DFT results

CaO7P2Pd [No. 74] | DFT-HSE06 | calculated band gap: 2.37 eV
LiSSeV [No. 186] | DFT-r2SCAN | calculated band gap: 0.43 eV
C34H20F4O2 [No. 2] | DFT-HSE06 | calculated band gap: 1.58 eV
GaHf4Ni [No. 97] | DFT-r2SCAN | calculated band gap: 0.00 eV
RbVO(PO4) [P212121] | DFT-HSE06 | calculated band gap: 4.38 eV
SbOF [P21/m] | r2SCAN+rVV10 | calculated band gap: 3.61 eV
CaMn2Cm2Ti2O12 [No. 1] | DFT-HSE06 | calculated band gap: 3.01 eV
InLi3Sb2 [No. 72] | DFT-HSE06 | calculated band gap: 0.00 eV